Calculated properties

HfTaB4 (space group Immm) by r²SCAN -> K 286 GPa, elastic shear modulus 232 GPa, Young's modulus E 548 GPa
Hg2CdTe2I2 (space group I2_12_12_1) by r2SCAN+rVV10 -> K 18 GPa, elastic shear modulus 7 GPa, Young's modulus E 18 GPa
CsB3O5 (space group P2_12_12_1) by r²SCAN -> K 30 GPa, elastic shear modulus 13 GPa, Young's modulus E 34 GPa
Li6Cu8Zn15 (space group R-3m) by r²SCAN -> K 94 GPa, elastic shear modulus 41 GPa, Young's modulus E 107 GPa
SrSiF6 (space group R-3m) by r²SCAN -> K 71 GPa, elastic shear modulus 32 GPa, Young's modulus E 83 GPa
OsB2 (space group P63/mmc) by r²SCAN -> K 339 GPa, elastic shear modulus 202 GPa, Young's modulus E 505 GPa [experiment: OsB2 (Pmmn): bulk modulus = 365 GPa, Young's modulus = 410 GPa]
NaB3O5 (space group I-42d) by r2SCAN+rVV10 -> K 35 GPa, elastic shear modulus 22 GPa, Young's modulus E 54 GPa
Cr4AlB4 (space group Immm) by r²SCAN -> K 273 GPa, elastic shear modulus 219 GPa, Young's modulus E 519 GPa
CaNbN2 (space group R-3m) by r²SCAN -> K 206 GPa, elastic shear modulus 147 GPa, Young's modulus E 357 GPa
CaYMg2 (space group Fm-3m) by r²SCAN -> K 36 GPa, elastic shear modulus 21 GPa, Young's modulus E 53 GPa
ScGeAsS2 (space group Pmn2_1) by r²SCAN -> K 50 GPa, elastic shear modulus 35 GPa, Young's modulus E 84 GPa